Q: What does r2SCAN give for a substitutional Au impurity at the Ta site (Au_Ta) in ferroelectric TaLiO₃ [R3c, rhombohedral] (remark: this charge state isn't settled)?
A: The Bader charge on Au for defect charge state q = +4 is 1.77 e and the Bader charge on Au for defect charge state q = -2 is 1.31 e.

Task: estimate the r²SCAN+rVV10 result for interstitial Au in gamma-InSe [R3m].
Answer: Bader charge on Au for defect charge state q = +1 0.05 e, Bader charge on Au for defect charge state q = 0 -0.71 e and Bader charge on Au for defect charge state q = -1 -0.82 e